DFT results

transition-state theory on rev-vdW-DF2//r2SCAN+rVV10 run on amorphous Al2O3 with 7.2×10¹⁴ OH/cm², reaction OH* + PhPO3H2 → C6H6O3P* + H2O (PhPO3H2 = phenylphosphonic acid), 1.11 nm² supercell, gas pressure 10 Pa (remark: this method missed its lab check on sticking probabilities; includes a surface proton's move; one patch of a glass that a learned potential made; the slab has a lower form; with estimated vibrations) finished: log10 of the net rate per site in s⁻¹, ignoring competing reactions (150 °C) = 3.9, log10 of the net rate per site in s⁻¹, ignoring competing reactions (250 °C) = 4.3, log10 of the net rate per site in s⁻¹, ignoring competing reactions (350 °C) = 4.2, log10 of the net rate per site in s⁻¹, ignoring competing reactions (450 °C) = 4.2
GGA-PBEsol run on single Rh adatom at an A-type step on Rh(111) with Mg in every other edge site (remark: the same calculation in r2SCAN+rVV10 missed its lab check on metal adatoms; the adatom is metastable, as it's lower once it enters or rearranges the surface; the added element's arrangement is assumed) finished: adsorption energy at the step's foot, from the free atom (negative if bound) = -6.181 eV